DFT results

[r2SCAN+rVV10] monoclinic Nd(NO3)(SO4)·3H2O [P21/m, monoclinic]: G = 20.2 GPa, modulus of elasticity in tension = 52.2 GPa, Poisson ratio (ν) = 0.29, D_calc = 3.14 g/cm3, bulk modulus = 36.2 GPa, Ranganathan–Ostoja-Starzewski anisotropy index = 0.91
[DFT (r2SCAN)] cubic MnPdAuIn [F-43m, cubic] (remark: metallic, and in good metals electrons carry most of the heat): Pugh's ductility index (B/G) = 4.98, longitudinal sound velocity = 3.74 km/s, transverse speed of sound = 1.49 km/s, mean acoustic wave velocity = 1.69 km/s, Debye temp. = 195 K, minimum phonon thermal conductivity = 0.56 W m-1 K-1
[hybrid DFT (HSE06)] monoclinic Cu5O2(SeO3)2Cl2 [P21/c, monoclinic]: computed band gap Eg = 3.3 eV
[DFT (r2SCAN)] tetragonal W5Si3 [I4/mcm, tetragonal]: bare conduction-electron plasma energy Ep = 3.67 eV, lowest of the three principal unscreened plasma energies = 3.51 eV, lowest plasmon frequency = 23.79 eV, −ε1/ε2 at 633 nm = 0.08, solar-weighted absorptance of an optically thick sample = 39 %, daylight transmission at 10 nm thickness = 22 %